AlGa4In3N8 (space group #160), neutral Ga vacancy (site 2 of 4), 48-atom cell, from the pure elements by HSE06 hybrid DFT (remark: doubtful: it includes the strain energy of another functional's geometry) → defect formation energy 7.39 eV
Nb4Hf3C2N5 (space group #8), neutral Hf vacancy (site 2 of 3), 42-atom cell by HSE06 hybrid DFT → density of states within about 0.4 eV of the Fermi level 0.241 states/eV per atom
Mg4Pt3 (space group R-3m), Ni substituting for Pt (14-fold site), 1 in 12 by HSEsol → density of states within about 0.4 eV of the Fermi level 0.282 states/eV per atom
Al3CuNi3 (space group #160) by r2SCAN meta-GGA → density of states within about 0.2 eV of the Fermi level 0.861 states/eV per atom
GaAl3P3As (space group P3m1), (11-20) surface, 5.8 Å film by DFT-LDA (remark: doubtful: it includes the strain energy of another functional's geometry) → surface energy 0.98 J/m²
BaLaAuTe3 (space group P21/m), neutral Au-on-Te antisite (next to 1 Au), 24-atom cell, from the pure elements by PET-OMat-S (machine-learned potential) → defect formation energy 1.93 eV
MnTi2Ba3O9 (space group #164) by DD-RSH-CAM → calculated widest gap near the Fermi level 3.091 eV, calculated gap between filled and empty levels 3.091 eV, largest spin moment on one atom 3.057 μB
InZrSc (space group #107) by r2SCAN meta-GGA → energy of formation -0.36 eV per atom
germania, slab model of the (001) surface, about 10 Å thick by DFT (PBEsol) → calculated band gap 2.06 eV
OsO2Cl2, neutral Cl on the Os site in a sheet, 20-atom cell by DFT (PBEsol) → work function 6.90 eV
Co2Nb (space group #227), Na incorporated on the Nb sublattice, 1 in 8 by HSE06 hybrid DFT (remark: doubtful) → net spin moment of the cell 31.56 μB
(100)-oriented Bi4Sc5Te surface (space group #87), 9.3 Å film by DFT (PBEsol) → surface energy 0.76 J/m²
Pd2Ni2PtLa (space group #65) by SG4 → bulk modulus 162 GPa
Fe6ZrGe4 (space group R-3m), (0001) surface, 13.1 Å film by r2SCAN meta-GGA (remark: not the ground state) → net moment 1.51 μB per atom
(110)-oriented Cu7Ag3 surface (space group #123), 6.0 Å film by HSE06 hybrid DFT → work function 4.42 eV
Mg4Hg2SSe5 (space group #8) by DFT (PBEsol) → energy of formation -0.87 eV per atom
chalcopyrite silver aluminium selenide, Li incorporated on the Ag sublattice, 1 in 8 by r2SCAN meta-GGA → substitution energy -2.15 eV
YGaN2 (space group P3m1), (11-20) surface, 7.0 Å film by DFT (PBEsol) → calculated smallest direct gap 1.532 eV
(11-20)-oriented TlSbTeO6 surface (space group #149), 10.6 Å film by DFT (PBEsol) → calculated band gap 2.03 eV
dinickel boride (space group #140), Mn incorporated on the Ni sublattice, 1 in 16 by HSE06 hybrid DFT (remark: doubtful: it includes the strain energy of another functional's geometry) → substitution energy -0.10 eV
Pd8Ca3Ba (space group #156), neutral Pd vacancy (site 1 of 4), 36-atom cell, from the pure elements by PET-OMAD-S (machine-learned potential) → defect formation energy 1.46 eV
β-magnesium orthosilicate by DD-RSH-CAM → calculated widest gap near the Fermi level 8.945 eV, calculated gap between filled and empty levels 8.945 eV [lab value: Mg2SiO4 (forsterite, Pnma): band gap 8.8 eV]
skutterudite Fe4EuP12, Mn incorporated on the Fe sublattice, 1 in 8 by OFR2 → density of states within about 0.4 eV of the Fermi level 0.538 states/eV per atom, spin polarisation near the Fermi level 33.77 %, net spin moment of the cell 14 μB, largest spin moment on one atom 6.173 μB
chalcopyrite silver aluminum telluride, W incorporated on the Ag sublattice, 1 in 8 by r2SCAN meta-GGA (remark: doubtful: a missing or small moment may come from starting with too little spin, or none) → mean distance from the doped site to its 4 nearest neighbours 2.642 Å